Within optB88-vdW, cubic TiWMn$_4$ [F-43m] is found to have a density of states within about 0.2 eV of the Fermi level of 1.587 states/eV per atom.
BaAg2TlSe4 [I-42m] was studied in r2SCAN+SOC, where its density of states within about 0.2 eV of the Fermi level equals 0.265 states/eV per atom.
Within AM05, rhombohedral Co$_4$Ga$_3$Sn [R-3m] is found to have a density of states within about 0.2 eV of the Fermi level of 0.521 states/eV per atom, a spin polarisation near the Fermi level of 29.85 % and a largest spin moment on one atom of 0.571 μB.
Within OFR2, trigonal PdAuSb$_2$ [P-3m1] (P = 2 GPa) is found to have a density of states within about 0.2 eV of the Fermi level of 0.408 states/eV per atom and a mean Fermi velocity of 7.657 10⁵ m/s.
Within revTPSS, hexagonal CoSi$_2$ (cobalt disilicide) [P6/mmm] is found to have a density of states within about 0.2 eV of the Fermi level of 0.929 states/eV per atom and a mean Fermi velocity of 3.796 10⁵ m/s.
WSiC2 [R3m] (-0.8% uniaxial strain along [1-100]) was studied in DFT (LDA), where its density of states within about 0.2 eV of the Fermi level equals 0.397 states/eV per atom and its mean Fermi velocity equals 3.457 10⁵ m/s.
Within DFT-r2SCAN, Ti6ZnSn [P4/mmm] (+0.75% biaxial strain in the (001) plane) is found to have a density of states within about 0.2 eV of the Fermi level of 1.049 states/eV per atom, an energy relative to the unstrained cell of 0.845 meV/atom and a mean in-plane stress, positive in tension of 1.251 GPa.
RuZrNbN2 [R3m] (-2% uniaxial strain along [0001]) was studied in DFT-r2SCAN, where its density of states within about 0.2 eV of the Fermi level equals 0.582 states/eV per atom, its energy relative to the unstrained cell equals 5.735 meV/atom and its uniaxial stress, positive in tension equals -7.076 GPa.
orthorhombic FePtPd$_3$Ir$_3$ [Pmm2] was studied in vdW-DF-cx, where its density of states within about 0.2 eV of the Fermi level equals 1.151 states/eV per atom, its spin polarisation near the Fermi level equals -0.98 % and its largest spin moment on one atom equals 2.929 μB.
orthorhombic HfAlGe [Cmcm] (+0.75% equibiaxial strain in (001)) was studied in SOGGA, where its density of states within about 0.2 eV of the Fermi level equals 0.423 states/eV per atom, its energy relative to the unstrained cell equals 0.766 meV/atom and its mean in-plane stress, positive in tension equals 1.151 GPa.
Within DFT-r2SCAN, Sc6FeAl2 [P-62m] is found to have a density of states within about 0.2 eV of the Fermi level of 1.063 states/eV per atom.
Within DFT-PBEsol, hexagonal La$_3$Pt$_2$CuIn$_3$ [P-62m] is found to have a density of states within about 0.2 eV of the Fermi level of 0.618 states/eV per atom.
Ru₂PtAgAl₆ [Amm2, #38] was studied in DFT-r2SCAN, where its density of states within about 0.2 eV of the Fermi level equals 0.133 states/eV per atom.
Within DFT-PBEsol, orthorhombic MgZrSc$_5$Sn [Amm2] is found to have a density of states within about 0.2 eV of the Fermi level of 1.637 states/eV per atom.
Within DFT-r2SCAN, monoclinic AgSnBi$_2$Te$_4$ [P2/m] is found to have a density of states within about 0.2 eV of the Fermi level of 0.605 states/eV per atom.
monoclinic Ta$_2$Co$_7$ [C2/m] (constrained to the Hf$_2$Co$_7$ lattice) was studied in DFT-HSE06 (remark: doubtful: it relaxed to a cell whose proportions differ from the given one's by over 8%), where its density of states within about 0.2 eV of the Fermi level equals 0.402 states/eV per atom, its spin polarisation near the Fermi level equals 2.16 % and its largest spin moment on one atom equals 2.101 μB.
Within PBEsol+D3(BJ), monoclinic AgPbBi$_2$Te$_4$ [P2/m] (P = 2 GPa) (remark: doubtful) is found to have a density of states within about 0.2 eV of the Fermi level of 0.445 states/eV per atom.
cubic Ca$_6$Mg$_2$N [Fm-3m] was studied in r2SCAN+rVV10, where its density of states within about 0.2 eV of the Fermi level equals 0.795 states/eV per atom.
Within BEEF-vdW, orthorhombic ZrV$_5$ [Cmmm] is found to have a density of states within about 0.2 eV of the Fermi level of 1.856 states/eV per atom.
Within DFT-HSE06, CaLaIr4As4 [P4/mmm] (+1.5% biaxial strain in the (001) plane) is found to have a density of states within about 0.2 eV of the Fermi level of 0.325 states/eV per atom.
Within WC, tetragonal ScHfP [P4/nmm] is found to have a density of states within about 0.2 eV of the Fermi level of 0.824 states/eV per atom.
tetragonal CoPd$_4$Ni$_2$Fe [P4mm] was studied in DFT-HSE06, where its density of states within about 0.2 eV of the Fermi level equals 0.415 states/eV per atom, its spin polarisation near the Fermi level equals -54.17 % and its largest spin moment on one atom equals 3.441 μB.
Cd3HgS3Se [P4/mmm] was studied in DFT (LDA), where its density of states within about 0.2 eV of the Fermi level equals 0.170 states/eV per atom.
Within DFT-PBEsol, W5As4 [I4/m] is found to have a density of states within about 0.2 eV of the Fermi level of 0.397 states/eV per atom.